Calculated properties

Al diffusion along the Σ5 (001) twist GB in fcc Ir
functional: GGA-PBEsol
remark: the same calculation in r2SCAN missed its lab check
segregation energy, E_seg, with respect to the most stable bulk site in Ir (negative for attraction): -0.25 eV

free-standing wurtzite (P6_3mc) GaN(0001) slab with 7 cation layers, 2×2 cell, with 3 × (OH⁻ added on the positive face and H⁺ added on the negative face), doped with 1 Y for Ga per 35 Å² cell, dopants in the outermost cation layer at the polarization's negative face
functional: r2SCAN on r2SCAN+rVV10 geometries
remark: the same calculation in r2SCAN+rVV10 missed its lab check
energy change on moving Y from the middle of the film to this layer (negative if favorable): -0.036 eV per Y